crystal, space group, system, method, result
W2B3, No. 44, "(010) surface plane, 12.3 Å film", HSE, density of states within about 0.2 eV of the Fermi level 0.273 states/eV per atom
Sr3Ni4Sb4, No. 121, "La dopant on a Sr site, 1 in 9", r²SCAN, density of states within about 0.4 eV of the Fermi level 0.631 states/eV per atom
BaCdOPo, P63mc, "(11-20) surface, 8.9 Å film", HSE, surface energy 0.3 J/m2
body-centered tetragonal indium, -, "Li at a substitutional site, 1 in 32", PET-OMat-S (machine-learned potential), substitution energy -0.5 eV